In (R-3m); LDA (VWN); density of states N(E) averaged over approximately EF ± 0.4 eV: 0.458 states/eV per atom
Nb6CN2 (P312); WC; density of states N(E) averaged over approximately EF ± 0.4 eV: 0.368 states/eV per atom
ScB₅N₆ (P6̄m2), at the lattice parameters of AlB₅N₆; PBE+D3(BJ); density of states N(E) averaged over approximately EF ± 0.4 eV: 0.095 states/eV per atom
WO₂ (Pa3̄); DFT-LDA; density of states N(E) averaged over approximately EF ± 0.4 eV: 0.947 states/eV per atom
Sc₂AlB₃N₆ (P3m1); rev-vdW-DF2; density of states N(E) averaged over approximately EF ± 0.4 eV: 0.366 states/eV per atom
Ti₃Ta₃Al₂C₄ (P3m1); GGA-PBEsol; density of states N(E) averaged over approximately EF ± 0.4 eV: 0.340 states/eV per atom
fcc Li; PBE+D3; density of states N(E) averaged over approximately EF ± 0.4 eV: 0.463 states/eV per atom; energy relative to the R3̄m phase: 4.09 meV/atom
ZnMn₂S₄ (Fd3̄m); r2SCAN meta-GGA; density of states N(E) averaged over approximately EF ± 0.4 eV: 0.501 states/eV per atom; DOS spin polarization near EF: 39.96 %; highest spin magnetic moment among all atomic sites: 3.551 μB